Simulation summary

Crystal & Symmetry & Case & Theory & Surface energy [J/m²] \\
\hline
cubic PbBaTe$_{2}$(210) slab & No. 227 & - & r2SCAN meta-GGA & 0.33 \\
tetragonal AlGa$_{2}$Hf(111) slab & No. 123 & - & r2SCAN meta-GGA & 0.75 \\
monoclinic Al$_{2}$Ba$_{2}$S$_{5}$(010) slab & No. 15 & - & r2SCAN meta-GGA & 0.41 \\
rhombohedral CaSrBaTeO$_{6}$(0001) slab & No. 146 & - & r2SCAN meta-GGA & 1.20 \\
orthorhombic Os$_{3}$Mn$_{2}$Si(100) slab & No. 63 & - & r2SCAN meta-GGA & 2.68 \\
La3Zn3As3N2 & P21/m & (021) surface & r2SCAN+rVV10 & 0.82 \\
monoclinic Al$_{3}$Zr$_{4}$La$_{2}$C$_{3}$(001) slab & No. 12 & - & r2SCAN meta-GGA & 1.58 \\
tetragonal Ga$_{2}$GeTe(211) slab & No. 122 & - & r2SCAN+rVV10 & 0.76 \\